Q: What does r2SCAN+rVV10 give for a (11-20) slab in vacuum with 10 cation layers cleaved from bulk wurtzite ZnO (space group P6_3mc) (with 1 × (O replaced by 2 F) on each face per 29 Å² cell) (remark: not checked against measurements)?
A: The surface stress along the cell's 5.20 Å edge (positive if tensile) is -0.14 N/m, the surface stress perpendicular to the cell's 5.20 Å edge (positive if tensile) is -0.20 N/m and the magnitude of the shear surface stress along the cell's 5.20 Å edge is 0.02 N/m.